Calculated properties

melt-quenched amorphous Ge–Te–Se (32 at.% Ge, 40 at.% Te and 28 at.% Se) by r2SCAN+rVV10 (remark: a learned potential made the glass) -> isochoric specific heat capacity from harmonic phonons at 100 K 0.192 J g⁻¹ K⁻¹, isochoric specific heat capacity from harmonic phonons at 150 K 0.222 J g⁻¹ K⁻¹, isochoric specific heat capacity from harmonic phonons at 200 K 0.236 J g⁻¹ K⁻¹, isochoric specific heat capacity from harmonic phonons at 250 K 0.244 J g⁻¹ K⁻¹, isochoric specific heat capacity from harmonic phonons at 300 K 0.248 J g⁻¹ K⁻¹, isochoric specific heat capacity from harmonic phonons at 400 K 0.253 J g⁻¹ K⁻¹
amorphous Hf70Sr19Zr11 oxide by r2SCAN+rVV10 (remark: a learned potential made the glass) -> isochoric specific heat capacity from harmonic phonons at 500 K 0.350 J g⁻¹ K⁻¹, isochoric specific heat capacity from harmonic phonons at 600 K 0.361 J g⁻¹ K⁻¹
melt-quenched amorphous tungsten-silicon-boron (50 at.% W, 10 at.% Si and 40 at.% B) by DFT (r2SCAN) (remark: a learned potential made the glass) -> isochoric specific heat capacity from harmonic phonons at 500 K 0.228 J g⁻¹ K⁻¹, isochoric specific heat capacity from harmonic phonons at 600 K 0.234 J g⁻¹ K⁻¹
a-Fe–Si–B (79 at.% Fe, 7 at.% Si and 14 at.% B) by DFT (r2SCAN) (remark: a learned potential made the glass) -> isochoric specific heat capacity from harmonic phonons at 100 K 0.236 J g⁻¹ K⁻¹, isochoric specific heat capacity from harmonic phonons at 150 K 0.336 J g⁻¹ K⁻¹, isochoric specific heat capacity from harmonic phonons at 200 K 0.395 J g⁻¹ K⁻¹, isochoric specific heat capacity from harmonic phonons at 250 K 0.431 J g⁻¹ K⁻¹, isochoric specific heat capacity from harmonic phonons at 300 K 0.455 J g⁻¹ K⁻¹, isochoric specific heat capacity from harmonic phonons at 400 K 0.482 J g⁻¹ K⁻¹
melt-quenched amorphous aluminum lanthanum oxide (La/(Al+La) = 0.15) by r2SCAN+rVV10 (remark: a learned potential made the glass) -> isochoric specific heat capacity from harmonic phonons at 100 K 0.205 J g⁻¹ K⁻¹, isochoric specific heat capacity from harmonic phonons at 150 K 0.337 J g⁻¹ K⁻¹, isochoric specific heat capacity from harmonic phonons at 200 K 0.451 J g⁻¹ K⁻¹, isochoric specific heat capacity from harmonic phonons at 250 K 0.544 J g⁻¹ K⁻¹, isochoric specific heat capacity from harmonic phonons at 300 K 0.617 J g⁻¹ K⁻¹, isochoric specific heat capacity from harmonic phonons at 400 K 0.717 J g⁻¹ K⁻¹
melt-quenched amorphous In₀.₆₆Al₀.₁₆Ga₀.₁₁Sn₀.₀₇Ox by r2SCAN+rVV10 (remark: a learned potential made the glass) -> isochoric specific heat capacity from harmonic phonons at 500 K 0.470 J g⁻¹ K⁻¹, isochoric specific heat capacity from harmonic phonons at 600 K 0.485 J g⁻¹ K⁻¹
a-Fe–Ta–B (72 at.% Fe, 9 at.% Ta and 19 at.% B) by DFT (r2SCAN) (remark: a learned potential made the glass) -> isochoric specific heat capacity from harmonic phonons at 100 K 0.196 J g⁻¹ K⁻¹, isochoric specific heat capacity from harmonic phonons at 150 K 0.274 J g⁻¹ K⁻¹, isochoric specific heat capacity from harmonic phonons at 200 K 0.321 J g⁻¹ K⁻¹, isochoric specific heat capacity from harmonic phonons at 250 K 0.350 J g⁻¹ K⁻¹, isochoric specific heat capacity from harmonic phonons at 300 K 0.369 J g⁻¹ K⁻¹, isochoric specific heat capacity from harmonic phonons at 400 K 0.391 J g⁻¹ K⁻¹
melt-quenched amorphous silicon-carbon (36 at.% Si and 64 at.% C, density 2.861 g/cm³) by r2SCAN+rVV10 (remark: a learned potential made the glass) -> isochoric specific heat capacity from harmonic phonons at 100 K 0.150 J g⁻¹ K⁻¹, isochoric specific heat capacity from harmonic phonons at 150 K 0.312 J g⁻¹ K⁻¹, isochoric specific heat capacity from harmonic phonons at 200 K 0.472 J g⁻¹ K⁻¹, isochoric specific heat capacity from harmonic phonons at 250 K 0.616 J g⁻¹ K⁻¹, isochoric specific heat capacity from harmonic phonons at 300 K 0.738 J g⁻¹ K⁻¹, isochoric specific heat capacity from harmonic phonons at 400 K 0.924 J g⁻¹ K⁻¹
amorphous Ge27Se26Te26S21 by r2SCAN+rVV10 (remark: a learned potential made the glass) -> isochoric specific heat capacity from harmonic phonons at 100 K 0.204 J g⁻¹ K⁻¹, isochoric specific heat capacity from harmonic phonons at 150 K 0.247 J g⁻¹ K⁻¹, isochoric specific heat capacity from harmonic phonons at 200 K 0.270 J g⁻¹ K⁻¹, isochoric specific heat capacity from harmonic phonons at 250 K 0.283 J g⁻¹ K⁻¹, isochoric specific heat capacity from harmonic phonons at 300 K 0.291 J g⁻¹ K⁻¹, isochoric specific heat capacity from harmonic phonons at 400 K 0.299 J g⁻¹ K⁻¹
melt-quenched amorphous Si-Y-La-O-N (cation ratio Si:Y:La = 71:20:9, N/(N+O) = 0.32) by r2SCAN+rVV10 (remark: a learned potential made the glass) -> isochoric specific heat capacity from harmonic phonons at 100 K 0.201 J g⁻¹ K⁻¹, isochoric specific heat capacity from harmonic phonons at 150 K 0.313 J g⁻¹ K⁻¹, isochoric specific heat capacity from harmonic phonons at 200 K 0.407 J g⁻¹ K⁻¹, isochoric specific heat capacity from harmonic phonons at 250 K 0.485 J g⁻¹ K⁻¹, isochoric specific heat capacity from harmonic phonons at 300 K 0.549 J g⁻¹ K⁻¹, isochoric specific heat capacity from harmonic phonons at 400 K 0.642 J g⁻¹ K⁻¹
melt-quenched amorphous Sn₀.₆₄Mg₀.₂₉Ga₀.₀₇Ox by r2SCAN+rVV10 (remark: a learned potential made the glass) -> isochoric specific heat capacity from harmonic phonons at 500 K 0.517 J g⁻¹ K⁻¹, isochoric specific heat capacity from harmonic phonons at 600 K 0.535 J g⁻¹ K⁻¹
melt-quenched amorphous Ge–Sb–Te (40 at.% Ge, 23 at.% Sb and 37 at.% Te) by r2SCAN+rVV10 (remark: a learned potential made the glass) -> isochoric specific heat capacity from harmonic phonons at 500 K 0.236 J g⁻¹ K⁻¹, isochoric specific heat capacity from harmonic phonons at 600 K 0.237 J g⁻¹ K⁻¹
melt-quenched amorphous In-Zn-O (cation ratio In:Zn = 93:7) by r2SCAN+rVV10 (remark: a learned potential made the glass) -> isochoric specific heat capacity from harmonic phonons at 500 K 0.417 J g⁻¹ K⁻¹, isochoric specific heat capacity from harmonic phonons at 600 K 0.428 J g⁻¹ K⁻¹
melt-quenched amorphous Ge–Te–Se (14 at.% Ge, 46 at.% Te and 40 at.% Se) by r2SCAN+rVV10 (remark: a learned potential made the glass) -> isochoric specific heat capacity from harmonic phonons at 100 K 0.190 J g⁻¹ K⁻¹, isochoric specific heat capacity from harmonic phonons at 150 K 0.216 J g⁻¹ K⁻¹, isochoric specific heat capacity from harmonic phonons at 200 K 0.229 J g⁻¹ K⁻¹, isochoric specific heat capacity from harmonic phonons at 250 K 0.235 J g⁻¹ K⁻¹, isochoric specific heat capacity from harmonic phonons at 300 K 0.239 J g⁻¹ K⁻¹, isochoric specific heat capacity from harmonic phonons at 400 K 0.243 J g⁻¹ K⁻¹
melt-quenched amorphous In–Ge–Te (20 at.% In, 24 at.% Ge and 56 at.% Te) by r2SCAN+rVV10 (remark: a learned potential made the glass) -> isochoric specific heat capacity from harmonic phonons at 100 K 0.181 J g⁻¹ K⁻¹, isochoric specific heat capacity from harmonic phonons at 150 K 0.202 J g⁻¹ K⁻¹, isochoric specific heat capacity from harmonic phonons at 200 K 0.210 J g⁻¹ K⁻¹, isochoric specific heat capacity from harmonic phonons at 250 K 0.215 J g⁻¹ K⁻¹, isochoric specific heat capacity from harmonic phonons at 300 K 0.217 J g⁻¹ K⁻¹, isochoric specific heat capacity from harmonic phonons at 400 K 0.220 J g⁻¹ K⁻¹
amorphous Sb48Te29Se23 by r2SCAN+rVV10 (remark: a learned potential made the glass) -> isochoric specific heat capacity from harmonic phonons at 100 K 0.180 J g⁻¹ K⁻¹, isochoric specific heat capacity from harmonic phonons at 150 K 0.200 J g⁻¹ K⁻¹, isochoric specific heat capacity from harmonic phonons at 200 K 0.208 J g⁻¹ K⁻¹, isochoric specific heat capacity from harmonic phonons at 250 K 0.212 J g⁻¹ K⁻¹, isochoric specific heat capacity from harmonic phonons at 300 K 0.214 J g⁻¹ K⁻¹, isochoric specific heat capacity from harmonic phonons at 400 K 0.216 J g⁻¹ K⁻¹